DFT results

- amorphous In-Ga-Zn oxide (In:Ga:Zn = 4:2:3), O atom (bonded to 1 In, 1 Ga and 1 Zn; 2.62 Å from the defect) at an O vacancy (charge +2; the missing O was bonded to 3 In; nearest metals In at 2.3 Å, In at 2.4 Å, In at 2.7 Å, Ga at 3.0 Å and Zn at 3.1 Å): r²SCAN (remark: such values missed their lab check; a learned potential made the glass; includes a lasting rearrangement of the glass) nuclear quadrupole coupling constant C_Q of ¹⁷O 5.72 MHz, quadrupolar asymmetry 0.84
- amorphous phase of In-Ga-Zn-O with 3:1:1 cation stoichiometry, O atom (bonded to 3 In and 1 Zn at 1.98 to 2.44 Å), defect-free, melt-quenched sample 3: HSE06 on r²SCAN geometries (remark: such values missed their lab check; a learned potential made the glass) nuclear quadrupole coupling constant C_Q of ¹⁷O 1.86 MHz
- amorphous In-Ga-Zn oxide (In:Ga:Zn = 1:3:6), O atom (bonded to 1 In and 2 Zn at 1.87 to 2.11 Å), defect-free, quenched sample 2: HSE06 on r²SCAN geometries (remark: such values missed their lab check; a learned potential made the glass) nuclear quadrupole coupling constant C_Q of ¹⁷O 4.01 MHz
- low-density a-InGaZnO4 (ρ = 5.53 g/cm³), O atom (bonded to 1 In, 2 Ga and 1 Zn; 3.14 Å from the defect) at interstitial H (charge -1; as H on metal; nearest metals Zn at 1.7 Å, Ga at 1.8 Å, Zn at 2.2 Å, Ga at 2.9 Å and Ga at 3.1 Å): LAK on r²SCAN geometries (remark: such values missed their lab check; a learned potential made the glass; usually not the lowest form at this charge) nuclear quadrupole coupling constant C_Q of ¹⁷O 2.69 MHz
- amorphous In2O3, O atom (bonded to 4 In at 2.09 to 2.31 Å) (the lower in coupling of 2 such), defect-free, melt-quenched sample 3: r²SCAN with semicore states (remark: such values missed their lab check; a learned potential made the glass; the sign means little, as η is near 1) nuclear quadrupole coupling constant C_Q of ¹⁷O -3.78 MHz
- non-crystalline In-Zn oxide of metal composition In:Zn = 1:2, O atom (bonded to 1 In and 2 Zn at 1.90 to 2.03 Å), defect-free, melt-quenched sample 2: HSE06 on r²SCAN geometries (remark: such values missed their lab check; a learned potential made the glass) nuclear quadrupole coupling constant C_Q of ¹⁷O 4.40 MHz
- non-crystalline Ga-Zn oxide of metal composition Ga:Zn = 5:1, O atom (bonded to 3 Ga; 2.41 Å from the defect) at an O vacancy (charge +2; the missing O was bonded to 2 Ga and 1 Zn; nearest metals Ga at 2.0 Å, Zn at 2.4 Å, Ga at 2.9 Å, Ga at 3.0 Å and Ga at 3.1 Å): r²SCAN (remark: such values missed their lab check; a learned potential made the glass; includes a lasting rearrangement of the glass) nuclear quadrupole coupling constant C_Q of ¹⁷O 3.71 MHz, quadrupolar asymmetry 0.47
- amorphous phase of In-Ga-Zn-O with 3:2:1 cation stoichiometry, O atom (bonded to 1 In, 1 Ga and 1 Zn at 1.81 to 2.38 Å), defect-free, melt-quenched sample 2: LAK on r²SCAN geometries (remark: such values missed their lab check; a learned potential made the glass) nuclear quadrupole coupling constant C_Q of ¹⁷O -3.37 MHz
- non-crystalline In-Ga oxide of metal composition In:Ga = 3:1, O atom (bonded to 2 In and 1 Ga; 3.48 Å from the defect) at interstitial H (charge +1; as a hydroxyl; nearest metals Ga at 2.4 Å, In at 2.5 Å, Ga at 2.5 Å, In at 2.5 Å and In at 2.6 Å): HSE06 on r²SCAN geometries (remark: such values missed their lab check; a learned potential made the glass; the structure isn't a minimum in HSE06) nuclear quadrupole coupling constant C_Q of ¹⁷O 5.76 MHz
- amorphous In-Zn oxide (In:Zn = 5:1), O atom (bonded to 3 In; 3.38 Å from the defect) at an O vacancy (charge 0; the missing O was bonded to 3 In; nearest metals In at 1.9 Å, In at 2.5 Å, In at 2.5 Å, In at 3.1 Å and In at 3.3 Å): HSE06 on r²SCAN geometries (remark: such values missed their lab check; a learned potential made the glass; it may ionize in a larger cell) nuclear quadrupole coupling constant C_Q of ¹⁷O 8.15 MHz
- non-crystalline Ga-Zn oxide of metal composition Ga:Zn = 1:1, O atom (bonded to 3 Ga; 3.08 Å from the defect) at an O vacancy holding two H (charge 0; as two H on metals; the missing O was bonded to 2 Ga and 1 Zn; nearest metals Ga at 1.8 Å, Zn at 1.9 Å, Ga at 2.2 Å, Zn at 3.2 Å and Ga at 3.2 Å): HSE06 on r²SCAN geometries (remark: such values missed their lab check; a learned potential made the glass) nuclear quadrupole coupling constant C_Q of ¹⁷O 5.94 MHz
- amorphous phase of In-Ga-Zn-O with 1:1:2 cation stoichiometry, O atom (of a hydroxyl; neighbours Zn at 1.96 Å (which has 3 O), Zn at 1.96 Å (4 O), In at 2.44 Å (6 O); H at 0.997 Å; 1.0 Å from the defect) at an O vacancy holding two H (charge +2; as one H on metal and a hydroxyl; the missing O was bonded to 1 In and 3 Zn; nearest metals Zn at 2.0 Å, Zn at 2.0 Å, In at 2.1 Å, Zn at 2.4 Å and Zn at 3.6 Å): HSE06 on r²SCAN geometries (remark: such values missed their lab check; a learned potential made the glass) nuclear quadrupole coupling constant C_Q of ¹⁷O -4.08 MHz, quadrupolar asymmetry 0.12
- amorphous phase of In-Ga-Zn-O with 2:1:1 cation stoichiometry, O atom (bonded to 4 In at 2.10 to 2.33 Å), defect-free, melt-quenched sample 3: LAK on r²SCAN geometries (remark: such values missed their lab check; a learned potential made the glass) nuclear quadrupole coupling constant C_Q of ¹⁷O 2.37 MHz
- non-crystalline In-Ga oxide of metal composition In:Ga = 1:2, O atom (bonded to 3 In and 1 Ga; 3.63 Å from the defect) at interstitial H (charge +1; as a hydroxyl; nearest metals Ga at 2.4 Å, Ga at 2.5 Å, In at 2.6 Å, In at 2.9 Å and In at 3.1 Å): HSE06 on r²SCAN geometries (remark: such values missed their lab check; a learned potential made the glass) nuclear quadrupole coupling constant C_Q of ¹⁷O 2.82 MHz
- amorphous phase of In-Ga-Zn-O with 1:3:2 cation stoichiometry, O atom (bonded to 2 Ga and 1 Zn; 3.72 Å from the defect) at an O vacancy (charge +2; the missing O was bonded to 1 In and 2 Ga; nearest metals Ga at 2.2 Å, In at 2.6 Å, Ga at 3.0 Å, Zn at 3.4 Å and In at 3.5 Å): HSE06 on r²SCAN geometries (remark: such values missed their lab check; a learned potential made the glass; includes a lasting rearrangement of the glass) nuclear quadrupole coupling constant C_Q of ¹⁷O 5.26 MHz
- amorphous phase of In-Ga-Zn-O with 10:1:1 cation stoichiometry, O atom (bonded to 3 In and 1 Ga; 2.86 Å from the defect) at an O vacancy (charge 0; the missing O was bonded to 4 In; nearest metals In at 1.7 Å, In at 2.3 Å, In at 2.6 Å, In at 2.7 Å and Ga at 3.4 Å): HSE06 on r²SCAN geometries (remark: such values missed their lab check; a learned potential made the glass; it may ionize in a larger cell) nuclear quadrupole coupling constant C_Q of ¹⁷O 1.18 MHz